First-principles data

Crystal  Symmetry  System  Functional  Remark  Result
Ba$_2$Ca$_2$Sb$_2$S  I4/mmm  conduction electrons  HSE06 with spin–orbit coupling  -  Seebeck coefficient α for a doping density of 1e+18/cm³ at room temperature -348 μV K⁻¹; Seebeck coefficient α for a doping density of 1e+19/cm³ at room temperature -165 μV K⁻¹; Seebeck coefficient α for a doping density of 1e+20/cm³ at room temperature -52 μV K⁻¹
Sr2ScAlSe5  Cmc21  holes  r2SCAN with spin–orbit coupling  -  (PF/τ)_max (300 K) 4.8 ×10¹⁰ W/(m K² s); (PF/τ)_max (600 K) 11 ×10¹⁰ W/(m K² s); (PF/τ)_max (900 K) 17 ×10¹⁰ W/(m K² s)
RbHB$_2$P$_2$O$_9$  P2$_1$/c  calculated at 600 K  DFT-r2SCAN  -  wavenumber below which vibrational modes carry 50% of the heat current 211 cm⁻¹; wavenumber below which vibrational modes carry 90% of the heat current 610 cm⁻¹
LaCrSeO$_6$  P$\bar{3}$1c  calculated at 300 K  r2SCAN+U  -  third-order anharmonic force in classically sampled thermal configurations as a percent of the harmonic force 12; percentage contribution of four-phonon processes to the scattering of heat-carrying phonons 5; percentage contribution of tunneling to thermal conductivity 6
NiGaAlO$_4$  Imma  calculated at 300 K  r2SCAN+U  -  κ$_{ph}$ 39 W m-1 K-1; lattice thermal conductivity without isotope scattering 40 W m-1 K-1; phonon thermal conductivity for a grain size of 100 nm 16 W m-1 K-1; lattice heat diffusivity 13 mm²/s; isochoric heat capacity Cv 3.04 MJ/(m³ K); anharmonic linewidth/frequency (heat-capacity-weighted, %) 0.73
Sr3ErRhO6  R-3c  -  DFT-r2SCAN  -  wavenumber of the highest-lying longitudinal polar phonon 604 cm⁻¹
GeAsP  C2  -  DFT-r2SCAN  signs depend on the cell's orientation  nonlinear optical coefficient d$_{23}$ 28.9 pm/V; nonlinear optical coefficient d$_{16}$ -19.4 pm/V; nonlinear optical coefficient d$_{14}$ 19.1 pm/V; nonlinear optical coefficient d$_{22}$ -0.70 pm/V
Sc$_2$CoSi$_2$  C2/m  -  DFT-r2SCAN  -  maximum phonon frequency 415 cm⁻¹; arithmetic mean of the phonon frequencies 247 cm⁻¹; T$_D$ derived from the average phonon frequency 475 K; max. phononic bandgap width 13 cm⁻¹; vibrational energy at 0 K 46.0 meV per atom; specific heat c$_v$ at 298 K 0.535 J/(g K)